Calculated properties

formula; space group; method; remark; magnetic moment [μ_B/atom]
Cu3Mn2O6; No. 12; DFT (r2SCAN); the magnetic order is undecided; 0.00
MgIn2Te4; I-4; rev-vdW-DF2; -; 0.00